Relaxed structures from a DFT study of interstitial H at the coincidence interface of C54 TiSi2(001) with N-terminated TiN(111)

They can include metastable forms and reference structures, such as a clean host or a free molecule. Learned potentials proposed many of the starting structures, and made any amorphous part.

A periodic cell (HN76Si80Ti97), relaxed in r2SCAN with the first 59 atoms held:
254
Lattice="11.873 4.1324 0 2.3153 12.3972 0 0.3063 0.0938 21.0042" pbc="T T T"
Ti 1.578 0.713 17.341
Ti 7.681 5.336 17.333
Ti 9.275 7.725 17.336
Ti 6.421 7.929 17.324
Ti 3.5 8.15 17.324
Ti 5.175 10.5 17.3
Ti 6.746 12.921 17.267
Ti 6.043 2.951 17.36
Ti 3.167 3.127 17.389
Ti 10.599 5.1 17.385
Ti 4.798 5.538 17.368
Ti 1.856 5.755 17.435
Ti 12.162 7.48 17.368
Ti 10.864 10.109 17.398
Ti 7.993 10.312 17.367
Ti 2.295 10.737 17.427
Ti 12.488 12.507 17.434
Ti 9.603 12.75 17.401
Ti 11.27 15.127 17.386
N 4.554 2.164 18.408
N 10.671 6.753 18.432
N 7.794 7.007 18.414
N 2.052 7.411 18.446
N 1.678 2.338 18.463
N 6.182 4.607 18.523
N 6.521 9.55 18.486
N 5.36 12.186 18.52
N 9.073 4.479 18.644
N 9.327 9.389 18.632
N 3.772 9.729 18.599
N 10.901 11.841 18.568
N 8.017 12.063 18.587
N 9.78 14.42 18.577
N 14.333 16.489 18.624
N 12.162 9.112 18.674
N 12.675 14.261 18.685
N 3.288 4.793 19.037
N 4.884 7.175 19.005
Ti 4.228 11.303 19.947
Si 6.691 12.444 19.869
Si 4.202 8.616 19.964
Ti 9.151 11.1 19.983
Si 9.044 5.598 20.117
Ti 6.818 7.095 20.14
Ti 11.35 15.359 20.13
Si 1.913 1.937 20.195
Ti 4.386 2.995 20.168
Si 6.701 4.378 20.225
Si 4.327 5.831 20.167
Ti 11.506 7.205 20.189
Si 9.211 8.439 20.199
Si 6.61 9.917 20.213
Si 9.079 14.273 20.209
Si 11.72 4.642 20.271
Ti 1.909 7.104 20.342
Si 11.635 9.757 20.302
Si 11.436 12.152 20.262
Si 13.279 13.705 20.264
Si 2.072 4.324 20.4
Ti 2.788 9.048 1.201
Ti 7.584 9.05 1.25
Si 7.556 11.809 1.222
Ti 5.239 13.238 1.175
Ti 9.974 4.932 1.284
Ti 5.225 4.976 1.306
Si 5.191 7.694 1.303
Si 9.974 10.421 1.346
Si 5.207 10.562 1.268
Si 2.756 11.765 1.273
Ti 9.937 13.184 1.274
Si 12.342 14.664 1.335
Si 0.553 2.25 1.412
Si 5.273 2.231 1.4
Si 7.546 3.529 1.371
Si 2.884 3.572 1.399
Si 2.923 6.313 1.362
Si 7.679 6.341 1.364
Si 9.939 7.636 1.383
Ti 12.393 9.075 1.46
Si 12.277 11.746 1.504
Si 2.81 7.681 3.447
Ti 5.224 9.1 3.392
Si 2.889 10.466 3.411
Si 7.638 10.474 3.356
Si 5.158 11.848 3.366
Ti 0.503 0.785 3.45
Si 2.907 2.186 3.452
Si 5.182 3.541 3.497
Si 9.914 3.548 3.485
Ti 7.596 4.937 3.512
Ti 2.852 4.952 3.509
Si 10.019 6.326 3.477
Si 5.26 6.375 3.478
Si 12.318 7.649 3.534
Si 7.593 7.657 3.451
Ti 10.001 9.047 3.495
Si 9.966 11.774 3.49
Ti 7.564 13.191 3.473
Ti 12.318 13.238 3.484
Si 9.967 14.6 3.495
Si 12.399 10.488 3.579
Si 6.447 8.397 5.515
Si 1.816 8.593 5.52
Si 4.028 9.78 5.538
Si 8.762 9.789 5.522
Ti 6.433 11.186 5.475
Si 4.084 12.526 5.542
Si 3.96 1.493 5.639
Ti 1.632 2.823 5.63
Si 8.813 4.239 5.642
Si 1.589 5.464 5.624
Si 11.118 5.455 5.553
Si 6.32 5.565 5.633
Si 8.825 12.538 5.603
Ti 13.523 15.261 5.605
Ti 6.383 2.866 5.702
Si 4.032 4.234 5.662
Ti 4.007 7.041 5.679
Ti 8.815 6.971 5.659
Si 11.204 8.448 5.654
Si 11.12 13.847 5.676
Ti 11.188 11.064 5.758
Si 1.767 7.21 7.428
Si 11.098 6.824 7.501
Si 6.305 9.78 7.527
Si 8.378 8.541 7.573
Si 11.254 4.158 7.735
Ti 6.345 7.034 7.707
Ti 8.781 11.045 7.713
Ti 4.023 11.213 7.673
Si 4.665 2.942 7.796
Si 8.744 5.536 7.848
Si 3.76 5.62 7.786
Si 11.07 12.561 7.805
Si 8.855 13.764 7.816
Ti 11.126 15.263 7.825
Si 2.385 1.53 7.854
Si 1.717 3.976 7.872
Si 6.621 4.424 7.896
Si 4.267 8.56 7.868
Si 6.441 12.162 7.886
Si 13.447 14.031 7.866
Si 11.392 9.827 8.112
H 12.079 10.741 9.32
Si 8.123 7.048 9.549
Si 9.558 9.272 9.507
Si 3.244 9.751 9.576
Ti 1.85 5.801 9.81
Si 5.77 8.206 9.849
Si 7.418 10.861 9.827
Ti 3.175 3.097 9.949
Ti 10.481 5.116 9.946
Si 3.893 12.289 9.937
Ti 12.572 12.577 9.927
Ti 6.1 2.913 10.012
Ti 4.976 5.551 9.996
Ti 12.101 7.572 9.963
Ti 9.682 12.658 10
Si 11.328 15.146 10.277
N 6.547 9.563 10.771
N 12.017 4.201 11.027
N 3.337 4.844 11.013
N 4.571 2.22 11.11
N 1.667 2.481 11.125
N 10.697 6.742 11.123
N 5.002 7.245 11.122
N 2.006 7.425 11.101
N 12.325 9.143 11.137
N 8.102 11.914 11.097
N 9.118 4.29 11.204
N 6.22 4.574 11.163
N 7.847 6.981 11.243
N 9.417 9.377 11.232
N 11.026 11.834 11.176
N 5.138 12.214 11.178
N 12.546 14.204 11.211
N 9.837 14.394 11.156
N 3.605 9.797 11.272
Ti 3.071 1.506 12.289
Ti 9.255 6.03 12.341
Ti 3.361 6.515 12.265
Ti 10.826 8.409 12.334
Ti 12.342 10.812 12.309
Ti 6.565 11.32 12.33
Ti 8.195 13.655 12.32
Ti 7.53 3.685 12.409
Ti 4.663 3.918 12.396
Ti 1.87 4.137 12.363
Ti 12.135 5.856 12.355
Ti 6.341 6.221 12.391
Ti 7.929 8.65 12.363
Ti 4.984 8.866 12.398
Ti 2.102 9.048 12.356
Ti 9.544 11.035 12.377
Ti 3.717 11.474 12.431
Ti 11.093 13.428 12.49
Ti 12.832 15.806 12.458
N 1.57 0.765 13.633
N 6.053 2.928 13.616
N 3.174 3.154 13.623
N 10.601 5.105 13.618
N 7.71 5.314 13.636
N 4.784 5.556 13.61
N 1.91 5.781 13.614
N 12.199 7.517 13.611
N 9.3 7.71 13.605
N 6.41 7.929 13.595
N 3.511 8.136 13.604
N 10.901 10.096 13.637
N 8.002 10.32 13.575
N 5.134 10.531 13.603
N 12.502 12.479 13.647
N 9.604 12.712 13.635
N 6.732 12.938 13.591
N 2.259 10.719 13.667
N 11.275 15.113 13.672
Ti 4.556 2.225 14.837
Ti 7.771 6.98 14.843
Ti 4.916 7.19 14.839
Ti 6.519 9.589 14.85
Ti 8.142 11.963 14.828
Ti 5.24 12.193 14.83
Ti 1.674 2.439 14.876
Ti 11.927 4.156 14.917
Ti 9.078 4.375 14.88
Ti 6.174 4.59 14.916
Ti 3.304 4.828 14.891
Ti 10.671 6.763 14.87
Ti 2.029 7.401 14.912
Ti 12.285 9.165 14.881
Ti 9.398 9.391 14.858
Ti 3.635 9.823 14.865
Ti 11.017 11.772 14.935
Ti 12.654 14.159 14.919
Ti 9.765 14.385 14.888
N 6.64 11.252 16.05
N 3.059 1.49 16.077
N 7.573 3.649 16.124
N 4.664 3.878 16.125
N 1.797 4.102 16.134
N 12.068 5.822 16.114
N 9.185 6.046 16.119
N 6.272 6.251 16.113
N 3.401 6.468 16.146
N 10.786 8.457 16.11
N 7.891 8.652 16.08
N 5.023 8.844 16.074
N 9.498 11.056 16.146
N 3.769 11.461 16.126
N 8.255 13.67 16.08
N 2.135 9.073 16.153
N 12.396 10.827 16.166
N 11.128 13.449 16.158
N 12.771 15.82 16.157

A periodic cell (HN76Si80Ti97), relaxed in r2SCAN with the first 59 atoms held:
254
Lattice="11.873 4.1324 0 2.3153 12.3972 0 0.3063 0.0938 21.0042" pbc="T T T"
Ti 1.578 0.713 17.341
Ti 7.681 5.336 17.333
Ti 9.275 7.725 17.336
Ti 6.421 7.929 17.324
Ti 3.5 8.15 17.324
Ti 5.175 10.5 17.3
Ti 6.746 12.921 17.267
Ti 6.043 2.951 17.36
Ti 3.167 3.127 17.389
Ti 10.599 5.1 17.385
Ti 4.798 5.538 17.368
Ti 1.856 5.755 17.435
Ti 12.162 7.48 17.368
Ti 10.864 10.109 17.398
Ti 7.993 10.312 17.367
Ti 2.295 10.737 17.427
Ti 12.488 12.507 17.434
Ti 9.603 12.75 17.401
Ti 11.27 15.127 17.386
N 4.554 2.164 18.408
N 10.671 6.753 18.432
N 7.794 7.007 18.414
N 2.052 7.411 18.446
N 1.678 2.338 18.463
N 6.182 4.607 18.523
N 6.521 9.55 18.486
N 5.36 12.186 18.52
N 9.073 4.479 18.644
N 9.327 9.389 18.632
N 3.772 9.729 18.599
N 10.901 11.841 18.568
N 8.017 12.063 18.587
N 9.78 14.42 18.577
N 14.333 16.489 18.624
N 12.162 9.112 18.674
N 12.675 14.261 18.685
N 3.288 4.793 19.037
N 4.884 7.175 19.005
Ti 4.228 11.303 19.947
Si 6.691 12.444 19.869
Si 4.202 8.616 19.964
Ti 9.151 11.1 19.983
Si 9.044 5.598 20.117
Ti 6.818 7.095 20.14
Ti 11.35 15.359 20.13
Si 1.913 1.937 20.195
Ti 4.386 2.995 20.168
Si 6.701 4.378 20.225
Si 4.327 5.831 20.167
Ti 11.506 7.205 20.189
Si 9.211 8.439 20.199
Si 6.61 9.917 20.213
Si 9.079 14.273 20.209
Si 11.72 4.642 20.271
Ti 1.909 7.104 20.342
Si 11.635 9.757 20.302
Si 11.436 12.152 20.262
Si 13.279 13.705 20.264
Si 2.072 4.324 20.4
Ti 2.793 9.056 1.2
Ti 7.588 9.056 1.249
Si 7.559 11.817 1.221
Ti 5.242 13.246 1.174
Ti 9.978 4.938 1.283
Ti 5.229 4.981 1.306
Si 5.195 7.699 1.303
Si 9.976 10.43 1.341
Si 5.209 10.569 1.267
Si 2.759 11.77 1.273
Ti 9.942 13.194 1.272
Si 12.348 14.672 1.335
Si 5.277 2.241 1.403
Si 0.559 2.259 1.412
Si 7.55 3.541 1.37
Si 2.886 3.581 1.403
Si 2.926 6.316 1.362
Si 7.685 6.347 1.365
Si 9.942 7.644 1.38
Ti 12.396 9.081 1.459
Si 12.283 11.755 1.504
Ti 0.509 0.794 3.446
Si 2.823 7.689 3.436
Ti 5.233 9.107 3.391
Si 2.891 10.473 3.415
Si 7.649 10.483 3.355
Si 5.162 11.857 3.363
Si 2.912 2.193 3.454
Si 5.184 3.553 3.506
Si 9.921 3.557 3.487
Ti 7.603 4.944 3.516
Ti 2.855 4.963 3.521
Si 10.017 6.337 3.471
Si 5.274 6.382 3.474
Si 7.602 7.665 3.453
Si 12.316 7.661 3.541
Ti 10.005 9.059 3.485
Si 9.972 11.789 3.485
Ti 7.569 13.201 3.474
Ti 12.322 13.246 3.485
Si 9.97 14.615 3.492
Si 12.405 10.494 3.576
Si 11.128 5.492 5.534
Si 6.465 8.417 5.515
Si 1.83 8.587 5.509
Si 4.04 9.789 5.535
Si 8.78 9.802 5.534
Ti 6.44 11.198 5.468
Si 4.09 12.536 5.539
Si 3.966 1.494 5.644
Ti 1.645 2.834 5.632
Si 8.827 4.255 5.643
Si 6.333 5.583 5.636
Si 11.212 8.491 5.647
Si 8.837 12.553 5.602
Ti 13.53 15.275 5.619
Ti 6.392 2.884 5.707
Si 4.036 4.268 5.679
Si 1.573 5.476 5.65
Ti 8.834 6.993 5.667
Ti 4.031 7.062 5.662
Ti 11.193 11.103 5.735
Si 11.128 13.875 5.66
Si 11.108 6.876 7.492
Si 1.771 7.222 7.451
Si 6.337 9.8 7.527
Si 8.424 8.558 7.605
Si 11.366 4.263 7.686
Ti 6.371 7.052 7.708
Ti 8.768 11.074 7.716
Ti 4.039 11.213 7.67
Si 4.655 2.975 7.793
Si 8.759 5.558 7.841
Si 3.784 5.721 7.792
Si 11.065 12.605 7.78
Si 8.838 13.777 7.823
Si 13.507 13.958 7.821
Si 2.368 1.532 7.877
Si 1.715 3.99 7.878
Si 6.63 4.442 7.897
Si 4.295 8.58 7.858
Si 6.441 12.201 7.857
Ti 11.188 15.275 7.857
Si 11.471 10.245 8.32
H 12.474 15.722 9.114
Si 9.633 9.296 9.506
Si 8.112 7.041 9.555
Si 3.259 9.757 9.578
Ti 1.884 5.791 9.821
Si 5.76 8.209 9.849
Si 7.423 10.857 9.828
Ti 10.485 5.108 9.931
Si 3.905 12.297 9.934
Ti 12.57 12.535 9.9
Ti 6.109 2.91 10.009
Ti 3.179 3.074 9.956
Ti 4.982 5.54 9.996
Ti 12.095 7.583 9.964
Ti 9.679 12.633 9.995
Si 11.285 15.118 10.309
N 6.547 9.563 10.771
N 12.024 4.2 11.022
N 3.344 4.837 11.015
N 4.574 2.214 11.113
N 1.664 2.479 11.128
N 10.697 6.738 11.126
N 5.002 7.24 11.12
N 2.006 7.417 11.092
N 12.329 9.147 11.138
N 8.101 11.911 11.102
N 9.108 4.28 11.188
N 6.222 4.569 11.17
N 7.847 6.977 11.244
N 9.406 9.378 11.227
N 11.027 11.818 11.181
N 5.142 12.21 11.18
N 12.531 14.191 11.201
N 9.821 14.374 11.178
N 3.603 9.796 11.275
Ti 3.069 1.503 12.297
Ti 12.134 5.855 12.348
Ti 9.252 6.021 12.338
Ti 3.361 6.51 12.264
Ti 10.826 8.407 12.332
Ti 2.093 9.041 12.342
Ti 12.34 10.804 12.303
Ti 6.564 11.317 12.332
Ti 8.193 13.651 12.325
Ti 7.518 3.677 12.425
Ti 4.664 3.912 12.397
Ti 1.873 4.137 12.359
Ti 6.338 6.218 12.393
Ti 7.929 8.649 12.36
Ti 4.982 8.862 12.402
Ti 9.543 11.029 12.378
Ti 3.715 11.472 12.429
Ti 11.096 13.414 12.493
Ti 12.83 15.803 12.451
N 1.568 0.764 13.633
N 6.05 2.923 13.623
N 3.173 3.152 13.625
N 10.6 5.1 13.614
N 7.71 5.312 13.634
N 4.784 5.554 13.612
N 1.911 5.778 13.615
N 12.198 7.514 13.61
N 9.3 7.706 13.6
N 6.408 7.926 13.595
N 3.509 8.133 13.601
N 10.901 10.092 13.638
N 8.001 10.316 13.577
N 5.132 10.529 13.604
N 12.503 12.476 13.646
N 9.604 12.706 13.639
N 6.731 12.934 13.595
N 2.256 10.715 13.662
N 11.275 15.108 13.673
Ti 4.556 2.221 14.84
Ti 7.768 6.978 14.843
Ti 4.916 7.188 14.841
Ti 6.517 9.585 14.849
Ti 8.141 11.958 14.832
Ti 5.24 12.189 14.832
Ti 1.673 2.437 14.878
Ti 11.926 4.154 14.913
Ti 9.077 4.373 14.881
Ti 6.176 4.589 14.917
Ti 3.304 4.826 14.893
Ti 10.669 6.756 14.868
Ti 2.029 7.401 14.911
Ti 12.285 9.162 14.883
Ti 9.398 9.386 14.858
Ti 3.632 9.822 14.864
Ti 11.017 11.767 14.936
Ti 12.654 14.159 14.917
Ti 9.765 14.382 14.892
N 3.058 1.489 16.077
N 7.573 3.647 16.125
N 4.664 3.878 16.126
N 1.797 4.101 16.134
N 12.067 5.821 16.114
N 9.184 6.045 16.119
N 6.271 6.251 16.114
N 3.401 6.468 16.147
N 10.786 8.454 16.108
N 7.891 8.65 16.079
N 5.021 8.843 16.073
N 9.498 11.054 16.146
N 6.639 11.249 16.051
N 3.768 11.46 16.126
N 8.255 13.668 16.081
N 2.135 9.073 16.153
N 12.396 10.825 16.167
N 11.129 13.447 16.158
N 12.771 15.819 16.156

A periodic cell (HN76Si80Ti97), relaxed in r2SCAN with the first 59 atoms held:
254
Lattice="11.873 4.1324 0 2.3153 12.3972 0 0.3063 0.0938 21.0042" pbc="T T T"
Ti 1.578 0.713 17.341
Ti 7.681 5.336 17.333
Ti 9.275 7.725 17.336
Ti 6.421 7.929 17.324
Ti 3.5 8.15 17.324
Ti 5.175 10.5 17.3
Ti 6.746 12.921 17.267
Ti 6.043 2.951 17.36
Ti 3.167 3.127 17.389
Ti 10.599 5.1 17.385
Ti 4.798 5.538 17.368
Ti 1.856 5.755 17.435
Ti 12.162 7.48 17.368
Ti 10.864 10.109 17.398
Ti 7.993 10.312 17.367
Ti 2.295 10.737 17.427
Ti 12.488 12.507 17.434
Ti 9.603 12.75 17.401
Ti 11.27 15.127 17.386
N 4.554 2.164 18.408
N 10.671 6.753 18.432
N 7.794 7.007 18.414
N 2.052 7.411 18.446
N 1.678 2.338 18.463
N 6.182 4.607 18.523
N 6.521 9.55 18.486
N 5.36 12.186 18.52
N 9.073 4.479 18.644
N 9.327 9.389 18.632
N 3.772 9.729 18.599
N 10.901 11.841 18.568
N 8.017 12.063 18.587
N 9.78 14.42 18.577
N 14.333 16.489 18.624
N 12.162 9.112 18.674
N 12.675 14.261 18.685
N 3.288 4.793 19.037
N 4.884 7.175 19.005
Ti 4.228 11.303 19.947
Si 6.691 12.444 19.869
Si 4.202 8.616 19.964
Ti 9.151 11.1 19.983
Si 9.044 5.598 20.117
Ti 6.818 7.095 20.14
Ti 11.35 15.359 20.13
Si 1.913 1.937 20.195
Ti 4.386 2.995 20.168
Si 6.701 4.378 20.225
Si 4.327 5.831 20.167
Ti 11.506 7.205 20.189
Si 9.211 8.439 20.199
Si 6.61 9.917 20.213
Si 9.079 14.273 20.209
Si 11.72 4.642 20.271
Ti 1.909 7.104 20.342
Si 11.635 9.757 20.302
Si 11.436 12.152 20.262
Si 13.279 13.705 20.264
Si 2.072 4.324 20.4
Ti 2.788 9.062 1.195
Si 7.548 11.82 1.226
Ti 5.233 13.248 1.187
Ti 9.97 4.944 1.28
Ti 5.223 4.988 1.303
Si 5.189 7.71 1.295
Ti 7.582 9.066 1.257
Si 9.97 10.435 1.349
Si 5.208 10.581 1.275
Si 2.753 11.777 1.274
Ti 9.931 13.197 1.273
Si 12.338 14.675 1.331
Si 5.266 2.249 1.406
Si 0.55 2.258 1.418
Si 7.542 3.541 1.367
Si 2.88 3.585 1.403
Si 2.92 6.319 1.361
Si 7.676 6.357 1.363
Si 9.935 7.656 1.383
Ti 12.39 9.084 1.458
Si 12.274 11.758 1.501
Si 2.794 7.701 3.424
Si 7.574 7.675 3.45
Ti 5.204 9.113 3.392
Si 2.873 10.483 3.403
Si 7.602 10.504 3.384
Si 5.129 11.863 3.399
Ti 0.477 0.796 3.459
Si 2.874 2.208 3.457
Si 5.146 3.566 3.507
Si 9.88 3.566 3.47
Ti 2.828 4.973 3.519
Ti 7.565 4.951 3.505
Si 9.995 6.346 3.473
Si 5.246 6.393 3.464
Si 12.289 7.666 3.539
Ti 9.976 9.071 3.499
Si 9.927 11.798 3.487
Ti 7.531 13.214 3.475
Ti 12.291 13.252 3.48
Si 9.926 14.616 3.496
Si 12.378 10.498 3.578
Si 11.058 5.465 5.533
Si 6.431 8.424 5.512
Si 1.793 8.584 5.507
Si 4.009 9.803 5.523
Si 8.737 9.813 5.541
Ti 6.399 11.253 5.548
Si 3.925 1.537 5.606
Si 8.767 4.246 5.636
Si 1.545 5.487 5.639
Si 6.303 5.61 5.623
Ti 4.008 7.1 5.634
Si 4.073 12.599 5.604
Si 8.776 12.572 5.612
Ti 13.483 15.255 5.571
Ti 1.58 2.854 5.659
Ti 6.338 2.902 5.719
Si 3.983 4.321 5.698
Ti 8.792 6.99 5.662
Si 11.207 8.506 5.654
Ti 11.147 11.108 5.725
Si 11.088 13.865 5.652
Si 1.715 7.205 7.433
Si 10.939 6.929 7.469
Si 6.327 9.763 7.528
Si 8.439 8.534 7.616
Si 11.106 4.091 7.682
Ti 6.349 7.065 7.707
Ti 8.703 11.081 7.711
Ti 3.935 11.181 7.658
Si 4.603 3.044 7.807
Si 8.732 5.526 7.849
Si 3.822 5.88 7.793
Si 11.019 12.583 7.777
Si 8.815 13.773 7.821
Si 13.416 13.986 7.83
Ti 11.08 15.251 7.825
Si 2.135 3.911 7.861
Si 6.588 4.455 7.899
Si 4.277 8.591 7.861
Si 1.204 1.471 8.084
Si 6.292 12.164 8.053
Si 11.44 10.198 8.287
H 6.113 13.621 8.664
Si 8.088 7.014 9.549
Si 9.559 9.394 9.5
Si 3.198 9.721 9.584
Ti 1.899 5.768 9.823
Si 7.384 10.866 9.848
Ti 10.536 5.125 9.918
Ti 12.166 7.522 9.9
Si 5.765 8.197 9.86
Ti 12.572 12.538 9.898
Ti 6.125 2.913 10.011
Ti 3.218 3.021 9.994
Ti 4.983 5.517 9.989
Si 3.913 12.196 9.954
Ti 9.668 12.637 9.994
Si 11.338 15.144 10.275
N 6.545 9.548 10.789
N 3.355 4.813 11.017
N 2.477 12.434 11.038
N 4.609 2.207 11.144
N 10.731 6.742 11.09
N 5.007 7.226 11.122
N 2.009 7.404 11.084
N 12.348 9.127 11.122
N 8.109 11.903 11.118
N 1.702 2.465 11.157
N 9.144 4.284 11.196
N 6.236 4.565 11.172
N 7.859 6.97 11.242
N 9.422 9.364 11.221
N 11.03 11.811 11.172
N 5.153 12.196 11.188
N 12.553 14.188 11.198
N 9.849 14.381 11.157
N 3.612 9.785 11.274
Ti 3.083 1.477 12.316
Ti 12.151 5.84 12.345
Ti 9.277 6.018 12.322
Ti 3.368 6.497 12.257
Ti 10.853 8.396 12.3
Ti 2.104 9.028 12.344
Ti 12.347 10.798 12.291
Ti 8.219 13.643 12.335
Ti 7.547 3.675 12.411
Ti 4.679 3.903 12.404
Ti 1.881 4.127 12.357
Ti 6.351 6.21 12.391
Ti 7.938 8.64 12.362
Ti 4.988 8.857 12.401
Ti 9.556 11.025 12.377
Ti 6.582 11.303 12.352
Ti 3.727 11.455 12.449
Ti 12.846 15.796 12.447
Ti 11.106 13.414 12.474
N 1.578 0.756 13.639
N 6.068 2.922 13.621
N 3.184 3.147 13.629
N 10.611 5.096 13.611
N 7.725 5.31 13.63
N 4.793 5.548 13.612
N 1.919 5.771 13.611
N 12.206 7.507 13.604
N 9.314 7.703 13.592
N 6.418 7.92 13.594
N 3.516 8.123 13.602
N 10.91 10.082 13.628
N 8.015 10.307 13.581
N 5.143 10.517 13.611
N 12.509 12.467 13.641
N 9.618 12.701 13.639
N 6.746 12.928 13.605
N 2.262 10.706 13.666
N 11.286 15.103 13.671
Ti 4.567 2.218 14.846
Ti 7.78 6.973 14.841
Ti 4.925 7.184 14.84
Ti 8.147 11.954 14.832
Ti 5.247 12.182 14.837
Ti 1.68 2.434 14.875
Ti 11.933 4.151 14.917
Ti 9.084 4.371 14.879
Ti 6.186 4.585 14.917
Ti 3.313 4.823 14.897
Ti 10.675 6.755 14.864
Ti 2.035 7.393 14.91
Ti 12.291 9.159 14.876
Ti 9.407 9.381 14.855
Ti 6.523 9.578 14.851
Ti 3.639 9.815 14.869
Ti 11.024 11.763 14.931
Ti 12.659 14.15 14.916
Ti 9.774 14.38 14.891
N 3.062 1.487 16.078
N 7.578 3.645 16.124
N 4.67 3.876 16.125
N 1.801 4.099 16.133
N 12.07 5.82 16.113
N 9.19 6.043 16.118
N 6.277 6.249 16.113
N 3.405 6.467 16.147
N 10.79 8.452 16.107
N 7.896 8.648 16.079
N 5.025 8.839 16.076
N 9.502 11.052 16.145
N 6.645 11.246 16.053
N 3.771 11.458 16.128
N 8.262 13.665 16.082
N 2.137 9.069 16.153
N 12.399 10.822 16.165
N 11.133 13.444 16.158
N 12.774 15.816 16.154
